Calculated properties

Compound & Space group & System & Functional & Remark & Maximum potential energy along the trajectory relative to the perfect crystal [eV] \\
\hline
cubic SiGe & No. 216 & struck Si lattice atom, single 18.8 eV recoil event, 4 Ge nearest neighbours, 144-atom supercell at 0 K, initial velocity ~3° from [100] and 53° from the vector to one of those neighbours, aimed to miss the Ge atom 4.2 Å ahead by 1.8 Å & HSE06 on r²SCAN geometries & not checked against measurements & 16.22 \\